Calculated properties

[HISS] zinc-blende gallium phosphide, Vac(P) defect, net magnetization 0 μB (q = -1), 1 μB (q = -2) (remark: one charge is never the lowest (negative U)): mass-weighted displacement ΔQ between the charge states (-1/-2) = 3.33 amu^½ Å, largest displacement of an atom between the charge states (-1/-2) = 0.20 Å
[r²SCAN] c-silicon, N(i)–C(i) pair, net magnetization 1 μB (q = 0), 0 μB (q = -1): mass-weighted displacement ΔQ between the charge states (0/-1) = 0.69 amu^½ Å, largest displacement of an atom between the charge states (0/-1) = 0.05 Å
[HSE] 4H-silicon carbide, H(i)–Si(C) pair, at a hexagonal (h) C lattice site, total spin moment 0 μB in the +1 charge state and 1 μB in the 0 charge state, a metastable rather than ground state in the +1 charge state (remark: one charge is never the lowest (negative U)): mass-weighted displacement ΔQ between the charge states (+1/0) = 1.76 amu^½ Å, largest displacement of an atom between the charge states (+1/0) = 1.25 Å
[HISS] diamond-cubic germanium, S(Ge)–Ga(Ge) pair, net magnetization 1 μB (q = 0), 0 μB (q = -1) (remark: it has rearranged away from the named sites): mass-weighted displacement ΔQ between the charge states (0/-1) = 5.68 amu^½ Å, largest displacement of an atom between the charge states (0/-1) = 0.67 Å
[r²SCAN] diamond (carbon), Vac(C)–As(C) pair, net magnetization 2 μB (q = +1), 1 μB (q = 0): mass-weighted displacement ΔQ between the charge states (+1/0) = 0.19 amu^½ Å, largest displacement of an atom between the charge states (+1/0) = 0.02 Å
[HSE] missing arsenic atom near the interface of In0.5Al0.5As coherently grown on In0.5Ga0.5As(001), 0.7 Å into the In0.5Ga0.5As from interface 1, at a site bonded to 1 Al + 1 Ga + 2 In (remark: one site in one model; one charge is only metastable; this method missed its lab check; includes rebonding): mass-weighted displacement ΔQ between the charge states (+3/+1) = 18.1 amu^½ Å
[HSE] β-gallium oxide (space group C2/m), Vac(O)–N(O) pair, 4-fold Ga-coordinated O site (mean distance 2.01 Å) and 3-fold Ga-coordinated O site (mean distance 1.87 Å), total magnetic moment 1 μB for q = 0 and 0 μB for q = -1, metastable configuration for q = 0 (remark: one charge is never the lowest (negative U)): mass-weighted displacement ΔQ between the charge states (0/-1) = 3.37 amu^½ Å, largest displacement of an atom between the charge states (0/-1) = 0.25 Å
[HSE] interstitial O near the interface of HfO2 on Ge(001), 5.9 Å into the amorphous HfO2 from interface 1, the upper (001) face of Ge against HfO2, bonded to 3 Hf + 1 O at charge 0, bonded to 3 Hf at charge -2 (remark: one site in one model; one charge is only metastable; this method missed its lab check; includes rebonding): mass-weighted displacement ΔQ between the charge states (0/-1) = 20.3 amu^½ Å